orthorhombic ZrAg₃ [Pmmn] by DFT-r2SCAN -> ⟨V_Bader⟩(Zr) 14.7 Å³, ⟨V_Bader⟩(Ag) 19.5 Å³